* tetragonal Y2ZnBi4 (P-4m2): r²SCAN+rVV10 formation energy -0.6 eV per atom
* La2Rh6B (Fm-3m): r²SCAN formation energy -0.6 eV per atom
* TiNbAs2 (P-3m1): r²SCAN formation energy -0.8 eV per atom
* RbCuInF6 (Imma): r²SCAN formation energy -2.5 eV per atom
* tetragonal CrNi6Ga (P4/mmm): r²SCAN formation energy -0.1 eV per atom
* Pb3Nb4O13 (R3m): r²SCAN formation energy -2.5 eV per atom
* Mn2NiRhN (P4/mmm): r²SCAN formation energy -0.4 eV per atom
* C10H9BrO5 (P-1): r²SCAN+rVV10 formation energy -0.3 eV per atom
* triclinic C14H12F12I2N2 (P-1): r²SCAN+rVV10 formation energy -0.7 eV per atom
* orthorhombic Tm2MoSbO8 (Cmmm): r²SCAN+U formation energy -2.8 eV per atom
* hexagonal DyPt2In (P63/mmc): r²SCAN formation energy -1.1 eV per atom
* GdCuSnTe3 (Cmcm): r²SCAN+rVV10 formation energy -0.8 eV per atom